tetragonal CsRbClI (P4mm) | DFT-LDA (remark: doubtful) | directionally averaged hole effective mass (harmonic mean) 1.174 m₀
cubic LaPb3 (Pm-3m), in the LaSn3 lattice | PET-OMAD-S (machine-learned potential) | incompressibility 77 GPa